Calculated properties

We ran DFT (LDA) on Cl substituting for Se (next to 6 Pb) in Pb4SnS3Se2 (space group Cm) (1 in 6) and found that its energy of substitution is -0.53 eV.